DFT results

SiH3I(a) → SiH3(a) + I(a) on the Mo(321) facet / optB88-vdW//rev-vdW-DF2 (remark: the same calculation in rev-vdW-DF2 missed its lab check; it probably has a faster way to split; no saddle, as the path falls straight to the products; a reactant or product has no intact minimum) / highest energy on the proposed pathway, relative to the vapor-phase reactant: -2.11 eV
Zn(C2H5)2(ads) → Zn(C2H5)(ads) + C2H5(ads) on Ru(0001) / rev-vdW-DF2 (remark: this method missed its lab check; it probably has a faster way to split; no saddle was found on the path; a reactant or product has no intact minimum) / highest energy on the proposed pathway, relative to the vapor-phase reactant: -1.21 eV